BiGePd2 (Cm, no. 8) by GGA-PBE -> density of states within about 0.2 eV of the Fermi level 0.353 states/eV per atom
AlB3N3As (P3m1), at 4 GPa by PBE+D3(BJ) -> density of states within about 0.2 eV of the Fermi level 0.192 states/eV per atom
MoTe4Ti, free-standing 2D crystal, -1% uniaxial strain along the shortest lattice vector by GGA-PBEsol -> density of states within about 0.2 eV of the Fermi level 0.618 states/eV per atom, energy relative to the unstrained cell 0.755 meV/atom, uniaxial stress, positive in tension -0.806 N/m
Li2MgTl (Fm-3m) by LDA (VWN) -> density of states within about 0.2 eV of the Fermi level 0.308 states/eV per atom, mean Fermi velocity 10.09 10⁵ m/s
C15 CaNi2 (Fd-3m, no. 227) by AM05 -> density of states within about 0.2 eV of the Fermi level 0.944 states/eV per atom
Se6Sn2Ti (C2/m, no. 12) by rev-vdW-DF2 -> density of states within about 0.2 eV of the Fermi level 0.325 states/eV per atom
MoN2Ta (P-6m2, no. 187), external pressure of 4 GPa by DFT-LDA -> density of states within about 0.2 eV of the Fermi level 0.394 states/eV per atom
MoTe4W, free-standing 2D crystal, under an in-plane biaxial strain of +2.4% by GGA-PBE (remark: doubtful) -> density of states within about 0.2 eV of the Fermi level 0.169 states/eV per atom
CoGa2 (P4/mmm, no. 123) by GGA-PBE -> density of states within about 0.2 eV of the Fermi level 0.448 states/eV per atom, mean Fermi velocity 5.059 10⁵ m/s, shear modulus (Hill average) 55.72 GPa, Young's modulus (Hill average) 144.0 GPa, elastic constant C11 195.0 GPa, elastic constant C12 44.79 GPa
SeTe3VW (P3m1, no. 156), biaxially strained by -1.2% in the (0001) plane by DFT-LDA -> density of states within about 0.2 eV of the Fermi level 0.491 states/eV per atom, spin polarisation near the Fermi level -5.01 %, largest spin moment on one atom 0.546 μB
B2 RuTi (Pm-3m, no. 221) by MS2 -> density of states within about 0.2 eV of the Fermi level 0.237 states/eV per atom, mean Fermi velocity 6.636 10⁵ m/s
Co2PtNi (C2/m), +3.6% biaxial strain in the (001) plane by SCAN -> density of states within about 0.2 eV of the Fermi level 0.762 states/eV per atom, mean Fermi velocity 3.795 10⁵ m/s, spin polarisation near the Fermi level -58.08 %, largest spin moment on one atom 2.052 μB